Computed values

hydroxyl-terminated α-Al2O3(0001) at a bridging OH coverage of 15.3 nm⁻², O atom (in C10H14IrO4; bonded to C and Ir; O-C 1.28 Å, O-Ir 2.04 Å) of the adsorbed product of the step O-H* + Ir(acac)3 → O-Ir(acac)2* + Hacac, areal coverage of 0.73 per square nanometer | PBEsol ΔSCF on r²SCAN+rVV10 geometries (remark: its lab check passed, but had no case like this; the product may have lower forms) | EB(O 1s) (adsorbate-free surface E_vac = 0, calibrated to one experimental line): 535.45 eV | O 1s relative binding energy (substrate line set to zero): 1.11 eV
clean monoclinic HfO2(-111) surface, surface O atom (bonded to 3 Hf, and to Zr of the adsorbate; 0.5 Å below the adsorbate-free surface's top heavy atom; one of 2 alike) beside the adsorbed product of the step Zr(NMe2)4 → Zr(NMe2)3* + NMe2*, areal coverage of 0.76 per square nanometer | HSE06 ΔSCF on r²SCAN+rVV10 geometries (remark: its lab check passed, but had no case like this; the product may have lower forms) | EB(O 1s) (adsorbate-free surface E_vac = 0, calibrated to one experimental line): 535.48 eV | O 1s relative binding energy (substrate line set to zero): 0.00 eV
amorphous SiO2 surface with OH at an areal density of 4.1 nm⁻², O atom (in C3H9OSi; bonded to C and Si; accepting an H bond from O) of the adsorbed product of the step O-H* + SiHMe(OEt)2 → O-SiHMe(OEt)* + EtOH, areal coverage of 0.69 per square nanometer | r²SCAN ΔSCF on r²SCAN+rVV10 geometries (remark: its lab check passed, but had no case like this; one small patch, and a learned potential made the glass; the surface is metastable, as it has a lower form; the product may have lower forms) | EB(O 1s) (adsorbate-free surface E_vac = 0, calibrated to one experimental line): 538.10 eV | O 1s relative binding energy (substrate line set to zero): -0.11 eV | O 1s XPS shift due to initial-state effects, measured from the substrate's own peak: -0.03 eV | relaxation contribution to the O 1s chemical shift with respect to the substrate peak: -0.08 eV
(-111)-oriented monoclinic ZrO2 after surface hydroxylation (4.5 × 10¹⁴ OH/cm² in bridging sites), surface O atom (bonded to Zr, and to Zr of the adsorbate; accepting an H bond from O; 0.4 Å above the adsorbate-free surface's top heavy atom) beside the adsorbed product of the step O-Zr(C5H5)(NMe2)2* → O-ZrH(C5H5)(NMe2)* + MeN=CH2 (earlier: ZrCp(NMe2)3 binds at O-H and loses NMe2 as HNMe2), areal coverage of 0.75 per square nanometer | HSE06 ΔSCF on r²SCAN+rVV10 geometries (remark: its lab check passed, but had no case like this; the product may have lower forms) | EB(O 1s) (adsorbate-free surface E_vac = 0, calibrated to one experimental line): 534.22 eV | O 1s relative binding energy (substrate line set to zero): -0.42 eV
clean anatase TiO2(101) surface, O atom (bonded to H and C, and to Ti of the surface; donating an H bond to O) of intact adsorbed acetylacetone (enol), areal coverage of 0.86 per square nanometer | HSE06 ΔSCF on r²SCAN+rVV10 geometries | EB(O 1s) (adsorbate-free surface E_vac = 0, calibrated to one experimental line): 539.33 eV | O 1s relative binding energy (substrate line set to zero): 3.68 eV